When Ga2Si4O11 [#1] is calculated with r2SCAN+rVV10, the net magnetic moment μ is 0.00 μB per atom.
We ran r2SCAN+rVV10 on Mg2Cd3TeS4 [#8] and found that its net magnetic moment μ is 0.00 μB per atom.
When Ba3In2O6 [#139] is calculated with r2SCANh, the net magnetic moment μ is 0.00 μB per atom.
When ScMg2Zn [F-43m] is calculated with r2SCAN, the net magnetic moment μ is 0.00 μB per atom.
We ran HSE06+D3 on RbH2I3O9 [P1] and found that its net magnetic moment μ is 0.00 μB per atom.
We ran r2SCAN+rVV10 on Sr2AsCl [#166] and found that its net magnetic moment μ is 0.00 μB per atom.
When Sc5BSe4 [R-3m] is calculated with r2SCAN+rVV10, the net magnetic moment μ is 0.00 μB per atom.
When DyFeO3 [#62] is calculated with r2SCAN+U (remark: 4f moments left out), the net magnetic moment μ is 0.00 μB per atom.
When LiBa2Sn6 [#65] is calculated with r2SCAN, the net magnetic moment μ is 0.00 μB per atom.
We ran r2SCAN on Sc3Cu4Si4 [#71] and found that its net magnetic moment μ is 0.00 μB per atom.
We ran r2SCAN on L11 PdPt [#166] (remark: the magnetic order is undecided) and found that its net magnetic moment μ is 0.37 μB per atom.
We ran r2SCAN on GaS2 [#2] and found that its net magnetic moment μ is 0.00 μB per atom.